Simulation summary

* model 2 of the SiO2/Si(001) interface, Si atom (bonded to 2 O at 1.62 Å, 1 N at 1.70 Å and 1 Si at 2.39 Å; bonded to the added N; 0.9 Å into the Si from the interface) at a regular Si-Si bond with added NH (charge 0; 1.4 Å into the Si from the interface) in a stack: PBEsol ΔSCF on HSE06 geometries (remark: atoms' shifts narrowly missed their lab check; one small model of the interface; the frozen core made Si's shifts 12% too large in test molecules) core-level Si 2p binding-energy shift (relative to the same atom without the defect) 0.33 eV, initial-state part of the Si 2p shift (relative to the same atom without the defect) -0.06 eV, final-state (screening) part of the Si 2p shift (relative to the same atom without the defect) 0.39 eV